Computed values

YCo2Ga5 (Immm) by r2SCAN -> electrons per atom (filled shells, Y 4d) 2.0, band centre from the Fermi level (filled shells, Y 4d) -2.48 eV, electrons per atom (filled shells, Co 3d) 8.0, band centre from the Fermi level (filled shells, Co 3d) -1.55 eV, electrons per atom (filled shells, Ga 4s) 1.1, band centre from the Fermi level (filled shells, Ga 4s) -6.72 eV
Sc4Pd2Pt (R-3m) by r2SCAN -> volume 19.7 Å³ per atom
HfWMn2 (P4/mmm) by r2SCAN -> states at Fermi level with spin-orbit coupling 0.20 per eV per atom, cohesive energy with spin-orbit coupling 4.97 eV/atom
Mn3Ni2Si (Fd-3m) by r2SCAN -> nearest neighbours (Ni–Si) 2.32 Å, nearest neighbours (Mn–Ni) 2.52 Å
RhTi3S6 (R-3) by r2SCAN -> energy of formation -1.40 eV per atom
ZnPtF6 (R-3) by r2SCAN -> mean electron mass 2.70 electron masses
Fe7RhN2 (Fm-3m) by r²SCAN + SOC -> orbital moments (spins along a, Rh) 0.070 μB, orbital moments (spins along a, N) 0.003 μB
AgPb2BrCl4 (C2/m) by r²SCAN + SOC -> r2SCAN gap with the coupling 2.52 eV